crystal & symmetry & method & bulk modulus B_0 [GPa] & expt. \\
\hline
body-centered cubic Na & - & r2SCAN & 8 & bulk modulus = 6.8 GPa (300 K) \\
RbTlIn2I2Cl2 & P2/m & PBEsol & 17 & - \\